First-principles data

Q: What does r2SCAN+rVV10 give for an Au interstitial (Au_i) in zinc blende indium antimonide (F-43m)?
A: The Bader charge of the Au atom in charge state +1 is -0.48 e.